{"compound": "aqueous ScCl2(H2O)-OSc(OH)2(H2O)", "system": "before any attack on the bond shown by the dash", "method": "ωB97M-V/SMD//B3LYP-D4", "WBI of the Sc–O bond to the leaving group": 0.55, "IAO atomic charge at the Sc centre [e]": 1.25, "IAO charge on the leaving O [e]": -0.83, "orbital energy of the HOMO [eV]": -10.514, "E_LUMO (possibly a diffuse state) [eV]": 0.409}
{"compound": "the third intermediate in the aqueous cleavage of the Sc-O bond of Sc(OH)2(H2O)-OSi(OH)3 (a cluster model of a silicate of Sc) by H2O2 (keeping its O-O bond)", "system": "3 further explicit waters, etchant at 1 mol/L, a path on which the metal first binds the new group; at this point: with the bond whole and a new group other than water on the metal", "method": "ωB97M-V/SMD//B3LYP-D4", "WBI of the Sc–O bond to the leaving group": 0.25, "IAO atomic charge at the Sc centre [e]": 1.34, "IAO charge on the leaving O [e]": -0.86}